Mn3Al (P63/mmc), (11-20) surface / r2SCAN / E_surf 1.75 J m⁻²
Cu₂RhIrRe₂S₈(110) (I4̄2m) / r2SCAN (remark: may be polar) / E_surf 1.05 J m⁻²
NiFe2O4 (Ima2), (103) surface / r2SCAN+U (remark: may be polar) / E_surf 1.45 J m⁻²
In₄Si (Cmcm) / r2SCAN / mass density 6.38 g/cm^3 / crystal binding energy relative to isolated atoms 2.82 eV/atom / D(E_F) 0.39 per eV per atom
Tl₆Se₂S (C2/m) / HSE06+D3 / formation energy per atom -0.36 eV/atom
SrMn₃HfN₅ (P4/nmm) / PET-OMat, harmonic, on a structure that the potential relaxed and DFT didn't / lowest Γ-point optical phonon frequency from a machine-learned potential (negative if imaginary) 16 cm⁻¹ / MLIP highest zone-center phonon frequency without the non-analytical correction 729 cm⁻¹ / lowest vibrational wavenumber among modes that double the unit cell (machine-learned force field, negative when imaginary) 8 cm⁻¹ / wavenumber of the largest imaginary mode from a machine-learned force field (written as negative, 0 if absent) 0 cm⁻¹ / maximum phonon frequency (machine-learning potential) 755 cm⁻¹ / MLIP-predicted mean phonon wavenumber 318 cm⁻¹
Lu₂ZrO₅ (P1) / r2SCAN / magnetic moment 0.00 μB/atom
chalcopyrite copper aluminum disulfide (I4̄2d) / AFQMC on cohesion (with the RPA's size correction) / atomisation energy per atom calculated with AFQMC 4.34 eV/atom / relative correlation contribution to the cohesive energy 39 %
FeIrPt₂ (I4/mmm) / r2SCAN / magnetic moment 1.24 μB/atom
MgBO₂F (Cmc2₁) / r2SCAN / formation energy per atom -2.99 eV/atom
Ba2SrSiO (Pnma) / r2SCAN+rVV10 / formation energy per atom -1.45 eV/atom
Pt₄CuSb₃ (Ibam) / r2SCAN+rVV10 / atomic volume 18.5 Å^3/atom
Ti2Fe3IrSi2 (Pn-3m) / r2SCAN / formation energy per atom -0.56 eV/atom
ReB2-type ruthenium diboride (P6₃/mmc) / r2SCAN / formation energy per atom -0.30 eV/atom
Mn₂Ni₃Ga (P6₃/mmc), double counting: fixed, bands: r2scan, kelvin: 600 / r2SCAN+DMFT at 600 K with a fixed double counting, paramagnetic / paramagnetic DMFT band gap 0.0 eV / largest long-lived local moment along one axis in paramagnetic DMFT 3.67 Bohr magnetons / largest DMFT instantaneous local moment m_inst along the spin quantisation axis 3.81 Bohr magnetons
Cd3Cr8GeS16 (P-4m2), (001) surface / r2SCAN (remark: may be polar) / E_surf 0.74 J m⁻²
Ca₄V₃O₇ (R3̄m) / r2SCAN+U / shear modulus of elasticity 96 GPa / E 236 GPa
ZnBe2Se3 (C2) / r2SCAN+rVV10 / magnetic moment 0.00 μB/atom
sodium manganese dioxide (I4̄2d) / r2SCAN+U / formation energy per atom -1.84 eV/atom
Pt2TeO6 (P31m) / r2SCAN / formation energy per atom -0.63 eV/atom
GaSi3 (Pmma) / r2SCAN / mass density 3.27 g/cm^3 / energy relative to the most stable decomposition products 107 meV atom⁻¹ / crystal binding energy relative to isolated atoms 4.10 eV/atom / D(E_F) 0.10 per eV per atom
titanium dioxide(101) (I4̄2d) / r2SCAN (remark: perhaps lowered by a distortion) / E_surf 1.32 J m⁻² [measured: TiO2 (rutile, P42/mnm): mean surface energy = 2.2 J/m² (anhydrous surface)]
Fe₉Rh₄Pd₃ (Pm3̄m) / r2SCAN / atomic volume 13.4 Å^3/atom
Pb₃ZrO₅ (P1̄) / r2SCAN+rVV10 / mass density 8.38 g/cm^3 / energy relative to the most stable decomposition products 46 meV atom⁻¹ / crystal binding energy relative to isolated atoms 5.35 eV/atom
MgBe₂H₆ (C2/c) / r2SCANh / theoretical energy band gap 5.98 eV
NiPd9Sn2 (P-3m1) / r2SCAN / mass density 11.23 g/cm^3 / energy relative to the most stable decomposition products 41 meV atom⁻¹ / crystal binding energy relative to isolated atoms 4.31 eV/atom / D(E_F) 0.59 per eV per atom
magnesium aluminate (Cmmm) / r2SCAN / optical dielectric constant calculated with r2SCAN 2.90 [measured: MgAl2O4 (Fd-3m): electronic permittivity = 2.95 (square of refractive index, labelled sodium D line)]
Ga4Sn5O16 (C2/m), no spin / r2SCAN+rVV10 / atomic volume 11.6 Å^3/atom
ZnCO₃·5H₂O (P2₁/c) / r2SCAN+rVV10 / magnetic moment 0.00 μB/atom
NiGa₃O₃ (P3̄m1) / r2SCAN / magnetic moment 0.00 μB/atom
CoRuO₄ (I4₁md) / r2SCAN+U / maximum local moment m_max 0.41 Bohr magnetons / saturation magnetic polarisation J_s 0.18 T / magnitude of the spin polarisation P at the Fermi energy 30 % / E(lowest non-FM order) − E(FM) 21 meV per magnetic atom
Bi₂B₆O₉ (P321) / r2SCAN+rVV10 / mass density 4.47 g/cm^3 / energy relative to the most stable decomposition products 65 meV atom⁻¹ / crystal binding energy relative to isolated atoms 6.25 eV/atom